crystal  system  theory  remark  reaction energy of the ligand uptake step [eV]
sixfold-coordinated site on the α-AlF3 (01-12) surface  reaction AlBr* + F* + SiBr4(g) → AlBr2* + SiFBr3(g) at a top Al atom (originally bonded to 6 F), surface unit cell of 1.92 nm²  r2SCAN+rVV10  not checked against measurements; a state may be metastable  0.35